Calculated properties

single-atom K adsorbate on free-standing penta-PdSe2 monolayer
functional: DFT-HSE06
remark: not checked against measurements
binding energy of the free neutral atom to the sheet (positive if bound): 1.72 eV

single Pd adatom on a freestanding 1T-HfSe2 monolayer
functional: DFT-HSE06
remark: not checked against measurements
binding energy of the free neutral atom to the sheet (positive if bound): 2.71 eV

an adatom of Cl on free-standing monolayer GaTe
functional: rev-vdW-DF2
remark: not checked against measurements
binding energy of the free neutral atom to the sheet (positive if bound): 1.44 eV

Re adatom on a freestanding 2H-WS2 monolayer
functional: r2SCAN+rVV10
remark: the same atoms are lower as another defect; not checked against measurements
binding energy of the free neutral atom to the sheet (positive if bound): 1.18 eV